[transition-state theory on RPBE//r2SCAN+rVV10] Si(111) surface with each topmost Si atom bonded to one H atom, etch step (*Si)GeHF2 + HF(g) → *SiH + GeHF3(g) (HF breaking the last Ge-Si back bond), 1.15 nm² cell (remark: r2SCAN+rVV10 missed its lab check on barriers): log₁₀ of the barrier-crossing rate (s⁻¹ per free site) from the gas phase at 25 °C and 1 Torr = -27.5, log₁₀ of the barrier-crossing rate (s⁻¹ per free site) from the gas phase at 250 °C and 1 Torr = -14.6, log₁₀ of the barrier-crossing rate (s⁻¹ per free site) from the gas phase at 600 °C and 1 Torr = -7.7, log10 of the rate constant in s⁻¹ for passage from the adsorbed state through the TS at 25 °C = -19.9
[transition-state theory on HSE06-D3(BJ)//r2SCAN+rVV10] amorphous SiO2 with 4.1 F per nm², ligand transfer F* + HCl → Cl* + HF, which hands Cl to a top Si atom (originally bonded to 3 O and 1 F), 1.45 nm² cell (remark: r2SCAN+rVV10 missed its lab check on barriers; one patch of a glass that a learned potential made): log10 r (r in s⁻¹ per free site) from the gas phase at 1 Torr, 150 °C = -16.8, log10 r (r in s⁻¹ per free site) from the gas phase at 1 Torr, 250 °C = -13.0, log10 r (r in s⁻¹ per free site) from the gas phase at 1 Torr, 350 °C = -10.5, lg(k/s⁻¹) at 150 °C, reactant already adsorbed = -10.8, lg(k/s⁻¹) at 250 °C, reactant already adsorbed = -6.5, lg(k/s⁻¹) at 350 °C, reactant already adsorbed = -3.6